Relaxed structures from a DFT study of a Ga vacancy near the interface of SiO2 on the polar faces of GaN

They can include metastable forms and reference structures, such as a clean host or a free molecule. Learned potentials proposed many of the starting structures, and made any amorphous part.

A periodic cell (Ga157H12N150O146Si66, net moment 3 μB), relaxed in HSE06:
531
Lattice="11.0371 11.4701 0 -11.9201 11.4701 0 0.483 -0.349 25.1699" pbc="T T T"
N -9.179 8.859 0.447
N 2.298 8.861 0.443
N -3.029 7.218 0.507
N -3.467 18.686 0.515
N -6.894 11.127 0.619
N 4.586 11.124 0.617
N -2.108 4.193 0.701
N 3.216 5.745 0.721
N 0.11 6.492 0.72
N -6.075 8.021 0.698
N 5.405 8.022 0.697
N -2.547 15.667 0.711
N 2.775 17.211 0.723
N -0.328 17.961 0.727
N -0.777 9.579 0.826
N -5.681 16.363 0.755
N 5.799 16.359 0.75
N -1.216 21.044 0.834
N -1.173 1.2 0.914
N 1.005 3.477 0.852
N -3.768 10.364 0.855
N 7.712 10.362 0.857
N -10.036 11.94 0.856
N 1.441 11.94 0.855
N -1.617 12.672 0.917
N -4.734 13.409 0.912
N 6.746 13.403 0.908
N 0.56 14.947 0.859
N -7.818 14.204 0.978
N 3.66 14.197 0.976
Ga -1.234 7.751 1.246
Ga -7.413 9.36 1.227
Ga 4.067 9.357 1.227
Ga -3.473 5.445 1.265
Ga 1.874 7.074 1.26
Ga -4.289 8.558 1.33
Ga 7.192 8.556 1.332
Ga -10.455 10.098 1.322
Ga 1.021 10.098 1.321
Ga -3.916 16.916 1.272
Ga 1.434 18.542 1.271
Ga -1.672 19.216 1.261
Ga -2.511 2.442 1.44
Ga 2.756 4.009 1.444
Ga -0.364 4.745 1.354
Ga 4.988 6.214 1.381
Ga -5.171 11.596 1.396
Ga 6.308 11.592 1.397
Ga -8.21 12.366 1.365
Ga 3.268 12.36 1.366
Ga -2.954 13.915 1.445
Ga 2.314 15.473 1.442
Ga -0.804 16.22 1.37
Ga 4.549 17.681 1.376
Ga 0.557 1.713 1.503
Ga -2.033 10.901 1.498
Ga 9.448 10.899 1.498
Ga 0.114 13.182 1.506
Ga -6.051 14.67 1.538
Ga 5.429 14.665 1.53
N 1.883 7.056 3.246
N -1.242 7.789 3.232
N -7.396 9.327 3.225
N 4.081 9.319 3.223
N -1.676 19.253 3.248
N -0.342 4.725 3.309
N -3.428 5.504 3.255
N 4.97 6.269 3.318
N -4.3 8.545 3.281
N 7.183 8.543 3.284
N 1.011 10.072 3.28
N -8.251 12.374 3.342
N 3.226 12.362 3.343
N -0.783 16.201 3.326
N -3.874 16.976 3.262
N 4.536 17.734 3.316
N 1.45 18.524 3.253
N 0.573 21.547 3.283
N 0.574 1.684 3.422
N 2.753 3.995 3.375
N -2.072 10.855 3.42
N 9.41 10.852 3.42
N -5.179 11.602 3.354
N 6.299 11.594 3.354
N 0.133 13.152 3.426
N -2.98 13.918 3.396
N 8.5 13.914 3.391
N -6.065 14.675 3.45
N 5.416 14.668 3.443
N 2.316 15.454 3.374
Ga 0.113 6.532 3.868
Ga -2.981 7.27 3.932
Ga -6.075 8.057 3.922
Ga 5.405 8.057 3.927
Ga -9.138 8.822 3.932
Ga 2.335 8.807 3.935
Ga -0.746 9.548 3.942
Ga 2.766 17.246 3.949
Ga -0.329 18 3.905
Ga -3.421 18.738 3.94
Ga -1.185 21.017 3.947
Ga -1.199 1.177 4.023
Ga 0.991 3.482 3.995
Ga -2.112 4.247 3.958
Ga -5.171 5.004 3.979
Ga 3.189 5.798 3.966
Ga -3.854 10.324 3.971
Ga 7.628 10.321 3.973
Ga -6.945 11.09 3.964
Ga 4.532 11.078 3.968
Ga 1.459 11.846 3.972
Ga -10.017 11.854 3.967
Ga -1.642 12.649 4.026
Ga -4.742 13.383 4.015
Ga 6.739 13.375 4.01
Ga -7.852 14.167 4.013
Ga 3.632 14.153 4.005
Ga 0.549 14.95 3.999
Ga -2.556 15.721 3.966
Ga -5.621 16.483 3.989
N -0.096 6.463 5.801
N 0.989 3.453 5.927
N -2.126 4.236 5.91
N 3.319 5.682 5.875
N -2.997 7.284 5.896
N -6.066 8.052 5.894
N 5.435 8.056 5.901
N -9.135 8.828 5.894
N 2.386 8.975 5.859
N -0.747 9.567 5.897
N -3.854 10.328 5.927
N 7.634 10.325 5.928
N -6.941 11.091 5.927
N 4.545 11.09 5.931
N -10.031 11.848 5.92
N 1.441 11.852 5.924
N 6.723 13.385 5.945
N 0.55 14.935 5.929
N -2.553 15.719 5.916
N -5.616 16.482 5.936
N 5.855 16.474 5.925
N 2.781 17.233 5.895
N -0.318 17.994 5.878
N -3.415 18.75 5.903
N -1.177 21.027 5.9
N -1.644 12.64 5.972
N 9.838 12.633 5.97
N -4.756 13.393 5.95
N -7.856 14.167 5.962
N 3.628 14.161 5.955
Ga -0.341 4.692 6.537
Ga -1.24 7.826 6.544
Ga -2.077 10.83 6.543
Ga 9.412 10.818 6.543
Ga -2.99 13.929 6.537
Ga 8.486 13.915 6.534
Ga -0.777 16.205 6.529
Ga 1.46 18.508 6.503
Ga -1.651 19.262 6.536
Ga 0.589 1.665 6.564
Ga 2.724 4.004 6.574
Ga -3.434 5.511 6.584
Ga 4.983 6.294 6.59
Ga 7.192 8.55 6.572
Ga -4.309 8.554 6.566
Ga -7.376 9.313 6.571
Ga 4.126 9.297 6.589
Ga 0.99 10.074 6.588
Ga -5.174 11.605 6.566
Ga 6.312 11.599 6.567
Ga -8.276 12.365 6.556
Ga 3.202 12.357 6.553
Ga 0.145 13.147 6.565
Ga -6.074 14.697 6.556
Ga 5.409 14.687 6.551
Ga 2.303 15.464 6.553
Ga -3.868 16.984 6.594
Ga 4.535 17.743 6.567
Ga 0.569 21.549 6.572
N 1.484 18.513 8.43
N 0.605 1.664 8.521
N 2.715 3.998 8.507
N -0.345 4.699 8.468
N -3.451 5.508 8.548
N 5.003 6.272 8.546
N -1.227 7.804 8.485
N -4.288 8.556 8.53
N 7.2 8.555 8.538
N -7.356 9.311 8.547
N -2.048 10.809 8.493
N 9.434 10.807 8.493
N -5.159 11.607 8.523
N 6.325 11.608 8.523
N -8.28 12.365 8.507
N 3.199 12.369 8.506
N 0.161 13.139 8.521
N -3.002 13.923 8.464
N 8.476 13.919 8.46
N -6.078 14.698 8.504
N 5.4 14.697 8.499
N 2.274 15.478 8.494
N -0.781 16.184 8.473
N 4.544 17.74 8.531
N -1.658 19.267 8.491
N 0.572 21.558 8.549
N 1.936 7.039 8.569
N 4.14 9.318 8.556
N 1.008 10.097 8.554
N -3.884 16.978 8.557
Ga 0.139 6.51 8.943
Ga -1.655 12.642 9.009
Ga 9.825 12.639 9.008
Ga -0.285 17.988 8.997
Ga -2.116 4.215 9.12
Ga 2.345 8.823 9.123
Ga -6.935 11.128 9.12
Ga 4.55 11.137 9.123
Ga -4.758 13.416 9.126
Ga 6.72 13.417 9.125
Ga -7.87 14.188 9.061
Ga 3.606 14.197 9.055
Ga -2.547 15.689 9.127
Ga 1.888 20.262 9.138
Ga 0.975 3.452 9.188
Ga 3.242 5.748 9.171
Ga -2.978 7.282 9.19
Ga -6.022 8.022 9.2
Ga 5.467 8.024 9.216
Ga -0.734 9.544 9.208
Ga -3.809 10.34 9.161
Ga 7.674 10.339 9.164
Ga -10.016 11.861 9.224
Ga 1.462 11.87 9.224
Ga 0.532 14.93 9.181
Ga -5.647 16.45 9.242
Ga 5.819 16.452 9.233
Ga 2.77 17.24 9.171
Ga -3.407 18.752 9.198
Ga -1.173 21.011 9.204
N 0.226 6.519 10.826
N -1.687 12.651 10.885
N 9.791 12.653 10.884
N -7.931 14.224 10.945
N 3.546 14.228 10.939
N -0.221 17.989 10.863
N -2.123 4.206 11.055
N 3.235 5.758 11.102
N 2.377 8.809 11.081
N -3.737 10.366 11.108
N 7.742 10.369 11.111
N -6.945 11.147 11.104
N 4.536 11.153 11.104
N -4.795 13.423 11.074
N 6.684 13.427 11.072
N -2.563 15.674 11.065
N 2.785 17.235 11.095
N 1.931 20.269 11.086
N 0.897 3.427 11.205
N -2.969 7.27 11.165
N -5.994 8.049 11.219
N 5.487 8.052 11.231
N -0.686 9.485 11.243
N 0.454 14.898 11.203
N 5.775 16.425 11.246
N -3.41 18.74 11.176
N -1.129 20.955 11.245
N -9.991 11.874 11.28
N 1.488 11.877 11.279
N -5.7 16.422 11.255
Ga -7.351 9.337 11.462
Ga 4.131 9.342 11.466
Ga -0.373 4.844 11.579
Ga -1.126 7.595 11.642
Ga -0.817 16.312 11.599
Ga 0.433 1.57 11.694
Ga -1.94 10.907 11.669
Ga 9.54 10.908 11.668
Ga -5.121 11.627 11.69
Ga 6.359 11.632 11.692
Ga -8.173 12.514 11.728
Ga 3.305 12.519 11.726
Ga -0.008 13.043 11.691
Ga -2.998 13.882 11.655
Ga 8.481 13.886 11.651
Ga -6.2 14.586 11.72
Ga 5.277 14.589 11.714
Ga -1.571 19.065 11.663
Ga 2.717 3.993 11.785
Ga -3.459 5.449 11.758
Ga 1.896 7.002 11.753
Ga 2.274 15.467 11.78
Ga -3.897 16.918 11.77
Ga 1.451 18.468 11.775
Ga -4.208 8.62 11.876
Ga 7.274 8.622 11.884
Ga 1.098 10.035 11.916
Ga 0.655 21.502 11.918
Ga 4.919 6.265 11.96
Ga 4.471 17.736 11.951
O -0.844 6.052 13.027
O -1.29 17.51 13.052
O -0.959 11.8 13.171
O 10.523 11.808 13.169
O -7.039 13.525 13.204
O 4.435 13.528 13.199
H 2.721 3.922 13.315
H 1.657 6.944 13.265
H 2.283 15.4 13.309
H 1.231 18.408 13.288
O -5.269 11.317 13.432
O 6.21 11.322 13.433
O -2.966 13.466 13.418
O 8.512 13.472 13.414
O -3.279 5.307 13.545
O -3.729 16.774 13.559
O -4.076 8.952 13.666
O 7.406 8.958 13.673
O -9.993 9.772 13.662
O 1.486 9.773 13.66
O 4.797 6.38 13.785
O 4.347 17.852 13.776
Si -1.86 5.585 14.225
Si -2.089 12.401 14.24
Si 9.39 12.409 14.236
Si -2.31 17.047 14.243
Si -4.401 10.368 14.389
Si 7.08 10.375 14.391
O -2.975 11.127 14.729
O 8.506 11.135 14.728
Si -6.96 13.891 14.809
Si 4.514 13.895 14.804
O -1.313 4.262 14.946
O 3.152 8.063 14.913
Si 2.387 9.485 14.948
O -5.858 15.098 14.885
O 5.618 15.101 14.876
O 2.713 19.538 14.917
Si -9.093 9.488 14.95
O -7.927 10.626 14.978
O 3.554 10.621 14.976
O -1.772 15.721 14.966
Si 3.931 6.663 15.117
Si 3.486 18.135 15.112
O 2.82 5.476 15.308
O -1.852 6.827 15.262
O -8.407 14.38 15.334
O 3.068 14.384 15.33
O 2.374 16.949 15.306
O -2.297 18.29 15.278
O -0.889 1.689 15.448
O -1.33 13.149 15.453
O 0.988 3.496 15.683
O -5.365 10.248 15.7
O 6.117 10.256 15.702
O -6.496 12.663 15.735
O 4.977 12.666 15.731
O 0.541 14.966 15.685
Si -0.58 3.209 15.923
Si 2.496 4.02 15.927
Si -1.025 14.67 15.932
Si 2.049 15.492 15.925
O -4.101 5.833 16.021
Si -6.732 11.075 15.98
Si 4.746 11.078 15.978
O -4.546 17.299 16.037
Si -5.14 15.774 16.172
Si 6.341 15.779 16.16
O 1.527 9.555 16.3
O 1.085 21.028 16.303
Si -2.953 6.934 16.428
Si -3.397 18.401 16.443
O -6.692 6.766 16.525
O 4.785 6.767 16.533
O -3.284 8.509 16.658
O 8.192 8.506 16.67
O -4.014 14.759 16.713
O 7.469 14.763 16.696
O -0.979 9.858 16.859
O -1.421 21.326 16.861
O -6.292 15.903 17.307
O 5.193 15.906 17.299
O -1.127 3.349 17.457
O 2.625 4.121 17.51
Si -2.456 9.638 17.492
Si 0.492 9.579 17.509
Si 9.023 9.637 17.496
O -7.219 10.799 17.495
O 4.259 10.802 17.493
O -1.568 14.806 17.469
O 2.182 15.594 17.508
Si 0.05 21.049 17.512
O -3.367 10.96 17.686
O 8.114 10.96 17.686
Si 4.835 17.397 17.845
Si 5.274 5.925 17.853
O -2.357 6.453 17.852
O -2.801 17.922 17.866
Si -2.653 3.197 18.037
Si -3.095 14.663 18.051
O 0.528 8.157 18.305
O 0.088 19.626 18.306
O -10.572 10.782 18.531
O 0.908 10.784 18.525
O -4.869 6.423 18.673
O 6.607 6.416 18.685
O -3.342 13.279 18.825
O 8.137 13.283 18.811
Si 2.753 4.86 18.919
O 4.069 5.812 18.916
Si 2.314 16.332 18.917
O 3.631 17.283 18.909
Si -3.337 5.962 19.048
O -2.099 9.189 19.011
O 9.382 9.193 19.017
Si -7.029 11.278 19.029
Si 4.451 11.281 19.026
Si -3.902 11.777 18.996
Si 7.579 11.781 18.992
O -3.116 4.354 19.082
O -3.555 15.821 19.096
Si -3.781 17.428 19.061
O 1.466 5.793 19.213
O -5.488 11.73 19.163
O 5.992 11.732 19.16
O 1.027 17.265 19.216
O -7.916 12.613 19.286
O 3.564 12.615 19.283
Si 0.994 7.291 19.596
Si 0.552 18.762 19.599
O 2.915 3.642 19.947
O 2.478 15.114 19.943
O -7.442 10.033 20.008
O 4.036 10.036 20.005
Si -10.717 11.322 20.058
Si 0.761 11.323 20.052
O 2.27 8.04 20.24
O 1.826 19.511 20.244
O 1.654 1.391 20.272
O -3.313 11.077 20.339
O 8.168 11.087 20.338
O 1.213 12.862 20.267
Si -8.786 13.557 20.283
Si 2.693 13.558 20.279
O -2.871 6.617 20.439
Si -2.037 10.098 20.357
Si 9.441 10.101 20.363
O -0.772 11.09 20.481
O 10.709 11.089 20.491
O -3.317 18.086 20.451
O -0.245 7.128 20.65
O -0.689 18.601 20.651
Si -8.602 9.367 20.941
Si 2.876 9.368 20.937
O -9.784 10.462 21.048
O 1.692 10.46 21.042
Si -1.71 7.358 21.289
Si -2.153 18.831 21.295
O -1.994 8.944 21.471
O -2.441 20.416 21.475
O -7.963 13.656 21.666
O 3.514 13.655 21.664
O -6.575 11.516 22.355
O 4.901 11.513 22.356
O -8.235 8.923 22.466
O 3.243 8.925 22.463
O -1.838 6.757 22.813
Si -7.095 12.954 22.813
Si 4.38 12.951 22.811
O -2.274 18.229 22.82
O -5.759 8.966 23.43
O 5.725 8.964 23.424
O 4.928 4.498 23.503
O -0.427 4.608 23.548
O 1.132 7.65 23.52
O 4.485 15.967 23.502
O 0.692 19.118 23.524
O -1.688 2.239 23.617
O -3.121 4.413 23.637
O 2.333 5.048 23.566
O -5.89 13.724 23.58
O -2.138 13.713 23.626
O 5.586 13.72 23.578
O -0.866 16.077 23.555
O 1.889 16.514 23.57
O 1.117 1.178 23.745
O -4.512 6.574 23.661
O 6.97 6.571 23.663
O 0.671 12.652 23.748
O -3.559 15.894 23.65
O 4.27 6.924 23.816
O -3.167 8.646 23.831
O 8.313 8.64 23.84
Si 2.299 8.702 23.782
Ga -5.883 10.706 23.797
O -1.579 10.66 23.844
Ga 5.599 10.703 23.794
O 9.903 10.654 23.846
O -4.14 11.23 23.828
O 7.342 11.225 23.826
O 3.825 18.392 23.819
Si 1.859 20.169 23.787
Ga 0.768 5.901 23.929
Si -2.959 7.062 23.938
O -9.815 10.201 23.881
O 1.661 10.204 23.876
Ga 0.327 17.37 23.937
Si -3.397 18.525 23.944
Si -1.691 3.776 24.047
O -8.229 12.518 23.957
O 3.245 12.521 23.955
Ga -5.32 15.484 23.973
Ga 6.157 15.478 23.968
Ga -0.628 0.895 24.109
Si 3.779 5.393 24.095
Si -5.749 7.564 24.1
Si 5.734 7.564 24.099
Ga -1.074 12.37 24.112
Si -2.131 15.249 24.057
Si 3.336 16.86 24.097
Si -3.042 10.175 24.258
Si 8.439 10.17 24.26
Si -9.606 11.749 24.268
Si 1.869 11.752 24.268
H 1.505 3.068 25.001
H -0.349 9.358 24.982
H 1.054 14.541 25.008
H -0.79 20.816 24.989
H -4.283 13.027 25.058
H 7.198 13.018 25.054
H -7.254 13.872 25.134
H 4.221 13.861 25.132
